{"formula": "clean (110) facet of W", "case": "reaction [C4H7O]* + Hf(MeCp)2Me(OMe) → Me* + [C4H7O]Hf(MeCp)2(OMe)* (Hf(MeCp)2Me(OMe) = methoxo(methyl)bis(methylcyclopentadienyl)hafnium) at a full inhibitor layer of butanal (bound by butanal → C4H7O* + ½ H2; 4.0 per nm²), less one molecule per cell,, slab cell with a surface area of 1.48 nm²", "xc": "r2SCAN+rVV10", "remark": "not checked against measurements; from a constrained structure, not a true saddle", "energy of the transition state with respect to the separated reactants [eV]": 0.03, "surface reaction barrier starting from the adsorbed state [eV]": 1.16}
{"formula": "clean (0001) facet of Ru", "case": "reaction RuO4 → RuO3* + O* at a full inhibitor layer of CF3COOH (bound by CF3COOH → C2O2F3* + ½ H2; 6.3 per nm²), slab cell with a surface area of 1.57 nm²", "xc": "r2SCAN+rVV10", "remark": "not checked against measurements; the inhibitors move aside, over an unknown barrier; the top may be a constrained point on the way into the layer", "energy of the transition state with respect to the separated reactants [eV]": 2.27, "transition-state destabilization by the inhibitor (positive if raised), inhibited minus uninhibited surface at their respective best sites [eV]": 7.53}
{"formula": "dried amorphous SiO2, with strained, exposed Si and 1.4 free OH per nm²", "case": "reaction MoCl5 → MoCl4* + Cl* at a full inhibitor layer of butanethiol (bound by BuSH → C4H9S* + H*; 0.7 per nm²), 1.45 nm² cell", "xc": "rev-vdW-DF2//r2SCAN+rVV10", "remark": "not checked against measurements; one patch of a glass that a learned potential made; the slab has a lower form", "energy of the transition state with respect to the separated reactants [eV]": 0.16, "surface reaction barrier starting from the adsorbed state [eV]": 0.89, "ΔE_rxn (separated reactants → adsorbed products) [eV]": -1.04}
{"formula": "clean TiN(100) surface", "case": "reaction [C4H9S]* + Hf(NMe2)4 → NMe2* + [C4H9S]Hf(NMe2)3 (Hf(NMe2)4 = tetrakis(dimethylamido)hafnium) at a full inhibitor layer of butanethiol (bound by BuSH → C4H9S* + ½ H2; 5.6 per nm²), slab cell with a surface area of 1.78 nm²", "xc": "optB88-vdW//r2SCAN+rVV10", "remark": "not checked against measurements; from a constrained structure, not a true saddle; the reference layer relaxed to a lower form", "energy of the transition state with respect to the separated reactants [eV]": 6.37}
{"formula": "amorphous Al2O3 surface bearing 7.2 OH groups per nm²", "case": "reaction O-H* + Mo(MeCp)(CO)2(NO) → O-Mo(CO)2(NO)* + MeCpH (Mo(MeCp)(CO)2(NO) = dicarbonyl(methylcyclopentadienyl)(nitrosyl)molybdenum) at a full inhibitor layer of acetylacetone (enol) (bound by Hacac + OH* → C5H7O2* + H2O; 3.6 per nm²), less one molecule per cell,, slab cell with a surface area of 1.11 nm²", "xc": "r2SCAN+rVV10", "remark": "not checked against measurements; one patch of a glass that a learned potential made; the slab has a lower form", "energy of the transition state with respect to the separated reactants [eV]": 1.15, "surface reaction barrier starting from the adsorbed state [eV]": 1.82, "transition-state destabilization by the inhibitor (positive if raised), inhibited minus uninhibited surface at their respective best sites [eV]": 0.97, "ΔE_rxn (separated reactants → adsorbed products) [eV]": 0.65, "reaction energy from the separated reactants to the separated products [eV]": 0.77}
{"formula": "amorphous HfO2 surface bearing 6.7 OH groups per nm²", "case": "reaction [C4H11O3P]* + Ru(tmm)(CO)3 → [C4H11O3P]Ru(tmm)(CO)2* + CO (Ru(tmm)(CO)3 = tricarbonyl(trimethylenemethane)ruthenium) at a full inhibitor layer of butylphosphonic acid (bound by BuPO3H2 + OH* → PC4H10O3* + H2O; 3.3 per nm²), slab cell with a surface area of 1.19 nm²", "xc": "rev-vdW-DF2//r2SCAN+rVV10", "remark": "not checked against measurements; one patch of a glass that a learned potential made", "energy of the transition state with respect to the separated reactants [eV]": 1.86, "surface reaction barrier starting from the adsorbed state [eV]": 2.39, "ΔE_rxn (separated reactants → adsorbed products) [eV]": 1.46, "reaction energy from the separated reactants to the separated products [eV]": 1.58}
{"formula": "a-Si3N4 slab terminated by NH2 (4.3 nm⁻²) and NH (4.3 nm⁻²)", "case": "reaction N-H* + HfCp(NMe2)3 → N-Hf(C5H5)(NMe2)2* + HNMe2 (HfCp(NMe2)3 = (cyclopentadienyl)tris(dimethylamido)hafnium) at a full inhibitor layer of butyltrihydroxysilane (bound by Si(nBu)(OH)3 + NH2* → SiC4H11O3* + NH3; 3.4 per nm²), less one molecule per cell,, slab cell with a surface area of 1.16 nm²", "xc": "rev-vdW-DF2//r2SCAN+rVV10", "remark": "not checked against measurements; an unconfirmed saddle; its edge-sharing tetrahedra may be unusually reactive; one patch of a glass that a learned potential made; the reference layer relaxed to a lower form; the slab has a lower form", "energy of the transition state with respect to the separated reactants [eV]": 1.35, "surface reaction barrier starting from the adsorbed state [eV]": 2.47, "transition-state destabilization by the inhibitor (positive if raised), inhibited minus uninhibited surface at their respective best sites [eV]": 1.65}